[SCAN] Fe4Ge4SrZr (C2/m): magnetic moment = 0.9 μB per atom
[GGA-PBEsol] BaSrHf2O6 (P4/mmm) (remark: doubtful): hole effective mass (harmonic mean over directions) = 1.207 m₀
[HSE06 hybrid DFT] Ge2Ni2Np (P4/mmm), uniaxial [001] strain of +1.5%, laterally clamped: magnetic moment = 0.0 μB per atom
[rVV10] C8H26Al2N4 (P-1), (001)-plane biaxial strain: +2%: strain energy = 0.343 meV per atom, average in-plane stress (σ_xx + σ_yy)/2 (tensile > 0) = 0.384 GPa
[GGA-PBEsol] FeCo3Ni (Pmm2) (remark: not the ground state): calculated band gap E_g = 0.0 eV
[GGA-PBEsol] NbSe4Sn, ultrathin sheet, under an in-plane biaxial strain of +1%: mean density of states in a window of roughly ±0.2 eV centred on E_F = 0.450 states/eV per atom, strain energy = 1.674 meV per atom, avg. in-plane σ_2D (tension > 0) = 0.701 N/m
[MACE-MPA-0 (machine-learned potential)] SiZr3O8 (P-4m2): formation energy = -3.0 eV/atom
[GGA-PBEsol] GaMo3RhV3 (R3): mean density of states in a window of roughly ±0.2 eV centred on E_F = 1.286 states/eV per atom
[r2SCAN meta-GGA] YPdAu4 (F-43m): density ρ = 14.26 g/cm3, mean nearest-neighbour distance = 2.875 Å, cell length a = 7.708 Å, minimum nearest-neighbour distance for Au = 2.714 Å
[GGA-PBEsol] Mn3V (Pm-3m): formation energy = 0.0 eV/atom
[r2SCANh] Ag2ZnSiS4 (Pc), at 1.5 GPa: calculated band gap E_g = 3.0 eV; vs expt.: Ag2ZnSiS4 (monoclinic, Pc) at ambient pressure: band gap = 3.28 eV (direct)
[rVV10] C16H24B2P2 (P-1), under 2 GPa pressure: electron band mass = 2.72 m₀